Relaxed structures from a DFT study of Tl on Si's site at the perfect screw dislocation in Si (Fd-3m)

They can include metastable forms and reference structures, such as a clean host or a free molecule. Learned potentials proposed many of the starting structures, and made any amorphous part.

The defect in the dipole's cell (Si575Tl, charge +1), relaxed in r2SCAN:
576
Lattice="20.3435 -18.8596 1.9249 19.8426 18.8596 -1.9245 0 0 15.3992" pbc="T T T"
Si 28.892 9.818 -0.949
Si 13.29 8.954 -0.693
Si 26.654 9.087 -0.728
Si 13.281 6.6 -0.628
Si 24.412 13.012 -0.569
Si 17.765 5.874 -0.46
Si 24.436 5.935 -0.528
Si 19.975 9.039 -0.488
Si 15.508 9.763 -0.55
Si 22.196 9.846 -0.53
Si 15.509 12.12 -0.514
Si 22.19 12.204 -0.477
Si 19.982 6.683 -0.448
Si 17.725 12.93 -0.436
Si 17.791 3.52 -0.322
Si 17.698 15.284 -0.3
Si 19.911 16.106 -0.282
Si 13.57 -0.453 0.046
Si 15.734 0.362 -0.033
Si 39.048 0.382 0.026
Si 19.847 18.458 -0.033
Si 5.595 0.441 0.083
Si 28.787 0.533 0.316
Si 13.505 -2.812 0.356
Si 26.762 -2.684 0.417
Si 5.486 2.785 0.358
Si 34.521 3.469 0.401
Si 32.301 2.648 0.528
Si 11.32 -3.701 0.644
Si 7.718 3.507 0.606
Si 11.308 -6.019 0.72
Si 7.711 5.881 0.698
Si 29.127 -6.707 0.799
Si 30.016 6.673 0.855
Si 30.024 9.032 0.928
Si 9.057 -6.683 1.048
Si 9.926 6.649 1.044
Si 9.927 9.013 0.96
Si 31.374 -6.021 1.142
Si 31.351 -3.706 1.113
Si 27.741 3.709 1.243
Si 27.759 6.024 1.172
Si 12.166 9.746 1.191
Si 25.546 9.855 1.247
Si 12.204 2.676 1.346
Si 14.412 5.839 1.344
Si 25.545 12.218 1.307
Si 6.763 -2.664 1.381
Si 16.634 6.641 1.44
Si 23.323 6.712 1.409
Si 16.63 8.997 1.393
Si 23.319 9.069 1.378
Si 18.849 9.804 1.437
Si 14.392 12.901 1.403
Si 4.543 -3.485 1.506
Si 25.563 2.807 1.529
Si 14.425 3.482 1.49
Si 21.105 5.906 1.484
Si 18.842 12.159 1.483
Si 21.058 12.968 1.471
Si 33.525 -2.819 1.578
Si 10.284 -0.549 1.601
Si 18.916 2.736 1.636
Si 21.126 3.549 1.615
Si 21.028 15.322 1.613
Si 25.492 0.449 1.838
Si 33.426 -0.468 1.852
Si 23.331 -0.374 1.907
Si 35.669 0.346 1.939
Si 2.195 0.418 1.913
Si 12.404 0.353 1.88
Si 18.987 0.386 1.899
Si 16.781 -0.432 1.95
Si 6.674 -0.34 2.029
Si 19.153 -16.124 2.189
Si 21.366 -15.308 2.205
Si 21.279 -3.538 2.194
Si 16.833 -2.784 2.179
Si 23.492 -2.716 2.23
Si 21.345 -12.953 2.332
Si 19.09 -6.701 2.33
Si 21.309 -5.892 2.336
Si 14.621 -3.589 2.287
Si 35.646 2.698 2.278
Si 4.363 3.577 2.284
Si 16.881 -12.221 2.376
Si 23.565 -12.151 2.403
Si 16.876 -9.862 2.423
Si 23.562 -9.794 2.43
Si 19.098 -9.057 2.377
Si 14.634 -5.943 2.417
Si 27.849 -3.511 2.383
Si 14.657 -13.026 2.471
Si 25.779 -6.636 2.482
Si 10.154 -2.773 2.511
Si 12.416 -9.088 2.625
Si 25.785 -8.99 2.563
Si 12.418 -6.74 2.631
Si 31.152 3.483 2.576
Si 28.024 -5.854 2.651
Si 8.813 2.867 2.652
Si 31.154 5.851 2.707
Si 8.709 0.561 2.93
Si 28.781 0.621 2.861
Si 28.894 9.831 2.906
Si 7.935 -5.865 3.039
Si 11.06 5.847 3.038
Si 32.525 -6.765 3.11
Si 28.888 2.922 3.092
Si 7.946 -3.497 3.157
Si 11.061 3.481 3.179
Si 13.286 6.627 3.228
Si 26.662 6.723 3.164
Si 13.284 8.988 3.166
Si 26.663 9.079 3.151
Tl 30.235 -2.681 3.256
Si 24.439 5.939 3.332
Si 15.509 9.774 3.302
Si 22.193 9.84 3.318
Si 15.508 12.13 3.342
Si 24.409 13.002 3.27
Si 17.759 5.867 3.388
Si 19.977 6.677 3.399
Si 19.973 9.033 3.36
Si 22.188 12.197 3.37
Si 17.724 12.939 3.417
Si 34.712 -3.604 3.469
Si 3.394 -2.716 3.487
Si 15.565 2.695 3.471
Si 17.78 3.511 3.523
Si 24.455 3.585 3.456
Si 36.926 -2.784 3.564
Si 22.246 2.771 3.56
Si 17.697 15.295 3.555
Si 19.907 16.109 3.571
Si 26.758 -0.318 3.71
Si 3.24 -0.377 3.826
Si 36.868 -0.431 3.804
Si 15.605 0.354 3.825
Si 22.292 0.421 3.825
Si 39.078 0.385 3.846
Si 19.831 18.46 3.84
Si 13.379 -0.46 3.927
Si 20.103 -0.4 3.852
Si 5.406 0.437 3.9
Si 32.484 0.367 3.916
Si 22.495 -16.091 4.103
Si 18.025 -15.35 4.146
Si 17.955 -3.569 4.117
Si 20.166 -2.752 4.092
Si 17.976 -5.923 4.25
Si 24.66 -3.482 4.207
Si 13.49 -2.804 4.205
Si 5.473 2.796 4.208
Si 18.005 -12.991 4.28
Si 24.691 -12.927 4.331
Si 20.227 -12.181 4.266
Si 20.223 -9.823 4.303
Si 22.447 -9.016 4.341
Si 15.758 -6.726 4.329
Si 22.446 -6.656 4.282
Si 26.902 -2.647 4.305
Si 34.528 3.5 4.264
Si 13.541 -12.239 4.441
Si 15.76 -9.082 4.364
Si 24.674 -5.842 4.374
Si 30.311 -0.313 4.361
Si 32.308 2.702 4.416
Si 26.915 -12.143 4.499
Si 13.541 -9.886 4.504
Si 26.919 -9.785 4.507
Si 11.258 -3.525 4.457
Si 7.658 3.687 4.49
Si 11.267 -5.9 4.556
Si 7.671 6.007 4.561
Si 29.148 -9.019 4.745
Si 29.157 -6.649 4.665
Si 30.021 6.656 4.698
Si 9.932 9.035 4.806
Si 30.021 9.019 4.771
Si 9.051 -6.665 4.906
Si 9.923 6.673 4.885
Si 31.42 -6.006 5.014
Si 27.803 5.899 5.047
Si 12.165 9.77 5.066
Si 25.531 9.877 5.094
Si 31.598 -3.702 5.24
Si 6.771 -2.695 5.2
Si 12.213 2.647 5.223
Si 27.808 3.528 5.151
Si 14.411 5.827 5.191
Si 16.631 8.996 5.241
Si 23.313 9.07 5.23
Si 25.53 12.23 5.16
Si 4.55 -3.501 5.343
Si 14.433 3.464 5.342
Si 21.098 5.909 5.333
Si 16.633 6.637 5.29
Si 23.315 6.714 5.26
Si 18.851 9.804 5.286
Si 18.847 12.161 5.331
Si 14.396 12.911 5.264
Si 21.065 12.973 5.32
Si 25.579 2.795 5.382
Si 33.718 -2.795 5.462
Si 8.689 0.532 5.45
Si 18.908 2.737 5.48
Si 21.118 3.553 5.461
Si 21.04 15.329 5.459
Si 6.57 -0.371 5.734
Si 33.672 -0.431 5.739
Si 18.968 0.385 5.723
Si 25.687 0.452 5.662
Si 16.779 -0.436 5.751
Si 23.466 -0.367 5.753
Si 2.195 0.416 5.81
Si 35.838 0.374 5.793
Si 12.299 0.322 5.873
Si 19.165 -16.123 6.032
Si 21.377 -15.313 6.049
Si 21.303 -3.528 6.042
Si 16.826 -2.786 6.017
Si 14.616 -3.594 6.13
Si 23.523 -2.71 6.089
Si 35.683 2.715 6.121
Si 4.358 3.575 6.139
Si 21.356 -12.956 6.179
Si 16.888 -12.207 6.229
Si 19.104 -9.048 6.228
Si 19.099 -6.692 6.182
Si 21.321 -5.883 6.187
Si 14.666 -13.003 6.332
Si 23.575 -12.152 6.252
Si 16.882 -9.85 6.275
Si 23.571 -9.795 6.28
Si 25.796 -6.645 6.339
Si 14.633 -5.948 6.257
Si 12.409 -9.087 6.447
Si 25.798 -9.009 6.408
Si 12.409 -6.731 6.432
Si 28.046 -3.493 6.367
Si 8.821 2.755 6.357
Si 28.022 -5.857 6.526
Si 10.161 -2.882 6.503
Si 31.127 3.489 6.457
Si 31.137 5.858 6.566
Si 28.891 9.818 6.75
Si 10.265 -0.577 6.779
Si 30.374 -0.527 6.783
Si 7.918 -5.86 6.898
Si 30.285 -2.854 6.945
Si 11.042 5.845 6.876
Si 32.516 -6.733 7.004
Si 7.914 -3.496 7.035
Si 11.028 3.477 6.998
Si 26.651 6.736 6.969
Si 13.29 8.957 7.006
Si 26.655 9.082 6.974
Si 28.917 2.767 7.096
Si 13.28 6.602 7.07
Si 24.412 13.011 7.132
Si 17.765 5.874 7.239
Si 24.438 5.932 7.173
Si 19.975 9.04 7.212
Si 15.508 9.765 7.153
Si 22.195 9.847 7.171
Si 15.511 12.123 7.191
Si 22.189 12.205 7.224
Si 3.414 -2.718 7.329
Si 15.582 2.7 7.327
Si 24.45 3.576 7.301
Si 19.982 6.683 7.252
Si 17.728 12.932 7.268
Si 34.785 -3.597 7.372
Si 22.239 2.769 7.4
Si 17.791 3.52 7.376
Si 17.73 15.286 7.42
Si 19.931 16.107 7.429
Si 36.97 -2.778 7.452
Si 32.423 0.348 7.626
Si 22.285 0.415 7.627
Si 13.569 -0.454 7.744
Si 3.37 -0.375 7.684
Si 20.08 -0.402 7.676
Si 26.668 -0.363 7.706
Si 36.883 -0.427 7.705
Si 15.734 0.359 7.665
Si 39.069 0.392 7.722
Si 19.855 18.459 7.669
Si 5.595 0.441 7.781
Si 20.161 -2.752 7.932
Si 22.489 -16.09 7.963
Si 18.049 -15.332 7.992
Si 17.948 -3.564 7.96
Si 18.018 -12.978 8.127
Si 20.236 -12.176 8.111
Si 22.442 -6.661 8.134
Si 17.969 -5.92 8.097
Si 24.656 -3.502 8.069
Si 13.502 -2.813 8.053
Si 28.768 0.561 8.057
Si 5.485 2.785 8.056
Si 34.534 3.483 8.104
Si 24.691 -12.929 8.19
Si 20.227 -9.821 8.151
Si 15.754 -9.08 8.214
Si 22.448 -9.017 8.188
Si 15.749 -6.723 8.179
Si 24.664 -5.859 8.222
Si 26.879 -2.691 8.196
Si 32.316 2.672 8.239
Si 13.528 -12.226 8.296
Si 11.317 -3.702 8.341
Si 7.717 3.507 8.303
Si 26.906 -12.128 8.397
Si 13.526 -9.862 8.352
Si 26.911 -9.777 8.384
Si 11.307 -6.02 8.418
Si 7.71 5.881 8.395
Si 29.152 -6.669 8.519
Si 29.147 -9.033 8.604
Si 30.015 6.675 8.556
Si 30.023 9.034 8.627
Si 9.055 -6.683 8.747
Si 9.925 6.647 8.741
Si 9.927 9.01 8.655
Si 31.365 -5.898 8.875
Si 27.762 6.015 8.88
Si 12.162 9.751 8.884
Si 25.546 9.855 8.947
Si 31.364 -3.521 8.985
Si 12.203 2.675 9.043
Si 27.75 3.697 8.96
Si 14.414 5.832 9.037
Si 25.545 12.218 9.007
Si 6.76 -2.664 9.081
Si 16.633 6.639 9.139
Si 23.323 6.711 9.108
Si 16.63 8.996 9.093
Si 23.319 9.068 9.078
Si 18.849 9.803 9.138
Si 14.38 12.908 9.102
Si 4.541 -3.486 9.207
Si 25.566 2.799 9.23
Si 14.425 3.476 9.186
Si 21.105 5.904 9.183
Si 18.84 12.159 9.186
Si 21.057 12.968 9.175
Si 33.595 -2.797 9.256
Si 10.283 -0.551 9.3
Si 18.915 2.735 9.334
Si 21.126 3.548 9.312
Si 21.032 15.321 9.326
Si 25.494 0.44 9.537
Si 33.495 -0.453 9.556
Si 16.78 -0.433 9.647
Si 23.331 -0.378 9.609
Si 2.2 0.418 9.613
Si 12.403 0.351 9.578
Si 18.986 0.384 9.596
Si 35.714 0.365 9.636
Si 6.672 -0.34 9.729
Si 19.163 -16.116 9.888
Si 21.373 -15.303 9.904
Si 21.279 -3.539 9.889
Si 16.829 -2.786 9.872
Si 23.489 -2.721 9.925
Si 21.35 -12.948 10.031
Si 19.09 -6.699 10.029
Si 21.307 -5.893 10.033
Si 14.618 -3.589 9.982
Si 35.661 2.71 9.979
Si 4.362 3.573 9.983
Si 16.887 -12.215 10.076
Si 23.568 -12.147 10.102
Si 16.878 -9.858 10.122
Si 23.567 -9.79 10.13
Si 19.1 -9.055 10.075
Si 14.633 -5.943 10.115
Si 14.664 -13.016 10.172
Si 25.791 -6.628 10.193
Si 28.044 -3.492 10.246
Si 10.153 -2.774 10.21
Si 12.415 -9.088 10.325
Si 25.787 -8.983 10.264
Si 12.418 -6.74 10.33
Si 31.153 3.491 10.278
Si 28.027 -5.861 10.377
Si 8.811 2.864 10.351
Si 31.153 5.855 10.408
Si 28.787 0.58 10.549
Si 8.707 0.559 10.63
Si 28.894 9.832 10.606
Si 7.935 -5.865 10.739
Si 11.059 5.84 10.733
Si 32.512 -6.757 10.794
Si 28.903 2.885 10.806
Si 13.287 8.969 10.847
Si 7.946 -3.497 10.856
Si 30.244 -2.764 10.916
Si 11.06 3.476 10.877
Si 13.287 6.613 10.92
Si 26.661 6.723 10.865
Si 26.663 9.08 10.851
Si 24.438 5.938 11.03
Si 15.504 9.772 11.002
Si 22.193 9.839 11.018
Si 15.498 12.129 11.036
Si 24.409 13.003 10.97
Si 17.758 5.865 11.086
Si 19.977 6.675 11.097
Si 19.973 9.031 11.059
Si 22.189 12.196 11.07
Si 17.715 12.937 11.119
Si 34.716 -3.596 11.17
Si 3.396 -2.717 11.194
Si 15.564 2.694 11.169
Si 17.78 3.509 11.222
Si 24.452 3.584 11.151
Si 36.927 -2.785 11.271
Si 22.243 2.771 11.258
Si 17.678 15.292 11.264
Si 19.894 16.108 11.282
Si 26.753 -0.331 11.416
Si 3.238 -0.378 11.53
Si 20.097 -0.401 11.55
Si 36.881 -0.431 11.508
Si 15.604 0.352 11.523
Si 22.285 0.422 11.522
Si 39.085 0.386 11.549
Si 19.825 18.457 11.547
Si 13.379 -0.461 11.626
Si 5.404 0.434 11.602
Si 32.495 0.359 11.589
Si 22.496 -16.093 11.803
Si 18.035 -15.342 11.847
Si 17.943 -3.571 11.811
Si 20.149 -2.753 11.779
Si 17.972 -5.925 11.947
Si 24.624 -3.49 11.91
Si 13.491 -2.804 11.903
Si 30.373 -0.548 11.853
Si 5.471 2.792 11.909
Si 18.009 -12.986 11.98
Si 24.687 -12.934 12.03
Si 20.229 -12.18 11.965
Si 20.22 -9.823 12.002
Si 22.442 -9.019 12.04
Si 15.755 -6.726 12.028
Si 22.434 -6.661 11.982
Si 26.841 -2.665 12.014
Si 34.52 3.49 11.963
Si 13.541 -12.238 12.142
Si 15.759 -9.082 12.063
Si 24.655 -5.851 12.071
Si 32.298 2.685 12.11
Si 26.91 -12.155 12.198
Si 13.54 -9.885 12.204
Si 26.909 -9.801 12.204
Si 11.259 -3.526 12.156
Si 7.656 3.679 12.191
Si 11.267 -5.9 12.255
Si 7.667 5.996 12.261
Si 29.139 -9.053 12.45
Si 29.143 -6.696 12.364
Si 30.019 6.658 12.398
Si 9.927 9.007 12.504
Si 30.021 9.02 12.471
Si 9.052 -6.665 12.606
Si 9.92 6.653 12.586
Si 31.394 -6.034 12.703
Si 27.802 5.896 12.745
Si 12.166 9.727 12.747
Si 31.411 -3.715 12.76
Si 27.808 3.522 12.847
Si 25.53 9.88 12.792
Si 6.774 -2.696 12.903
Si 12.213 2.646 12.923
Si 14.411 5.825 12.89
Si 16.63 8.993 12.939
Si 23.314 9.07 12.929
Si 25.531 12.232 12.859
Si 4.553 -3.501 13.046
Si 14.434 3.463 13.042
Si 21.097 5.908 13.032
Si 16.633 6.635 12.989
Si 23.314 6.713 12.959
Si 18.851 9.802 12.984
Si 18.845 12.159 13.028
Si 14.376 12.898 12.963
Si 21.064 12.971 13.019
Si 33.587 -2.814 13.097
Si 25.574 2.8 13.079
Si 8.69 0.53 13.151
Si 18.906 2.736 13.18
Si 21.116 3.554 13.159
Si 21.037 15.327 13.16
Si 33.658 -0.456 13.42
Si 6.571 -0.372 13.435
Si 18.965 0.385 13.423
Si 25.674 0.458 13.355
Si 16.777 -0.436 13.452
Si 23.452 -0.366 13.45
Si 2.191 0.413 13.515
Si 35.824 0.36 13.487
Si 12.3 0.321 13.573
Si 19.166 -16.124 13.733
Si 21.261 -3.533 13.734
Si 16.825 -2.786 13.717
Si 21.378 -15.315 13.75
Si 14.615 -3.594 13.83
Si 23.464 -2.713 13.763
Si 35.673 2.701 13.819
Si 4.355 3.568 13.84
Si 21.353 -12.96 13.879
Si 16.884 -12.212 13.928
Si 19.099 -9.052 13.928
Si 19.088 -6.697 13.882
Si 21.306 -5.888 13.883
Si 14.662 -13.013 14.032
Si 23.572 -12.159 13.952
Si 16.877 -9.855 13.975
Si 23.562 -9.804 13.978
Si 25.775 -6.664 14.031
Si 14.632 -5.948 13.958
Si 27.982 -3.516 14.041
Si 12.409 -9.087 14.148
Si 25.789 -9.025 14.106
Si 12.409 -6.731 14.133
Si 8.821 2.753 14.059
Si 27.999 -5.88 14.213
Si 10.165 -2.883 14.204
Si 31.121 3.484 14.15
Si 31.135 5.854 14.264
Si 30.354 -0.587 14.381
Si 10.267 -0.578 14.48
Si 7.919 -5.861 14.598
Si 30.225 -2.903 14.583
Si 11.042 5.841 14.58
Si 32.52 -6.794 14.657
Si 7.918 -3.496 14.736
Si 11.03 3.474 14.701
Si 26.648 6.742 14.662
Si 28.914 2.757 14.791
Si 34.672 -3.608 15.029
Si 3.413 -2.718 15.03
Si 15.582 2.703 15.029
Si 24.446 3.58 14.998
Si 36.895 -2.786 15.141
Si 22.235 2.772 15.099
Si 32.383 0.318 15.288
Si 22.28 0.419 15.327
Si 3.37 -0.376 15.386
Si 20.076 -0.401 15.377
Si 36.853 -0.436 15.408
Si 26.655 -0.342 15.397
Si 20.152 -2.751 15.636
Si 22.486 -16.094 15.665
Si 18.04 -15.34 15.691
Si 17.942 -3.565 15.665
Si 24.57 -3.517 15.729
Si 18.012 -12.986 15.827
Si 20.231 -12.182 15.811
Si 22.426 -6.672 15.83
Si 17.967 -5.921 15.799
Si 24.685 -12.937 15.89
Si 20.22 -9.828 15.85
Si 15.753 -9.082 15.915
Si 22.441 -9.026 15.887
Si 15.747 -6.725 15.881
Si 24.647 -5.869 15.913
Si 13.525 -12.229 15.995
Si 26.901 -12.142 16.097
Si 13.525 -9.865 16.052
Si 26.9 -9.795 16.081
Si 29.137 -9.063 16.3
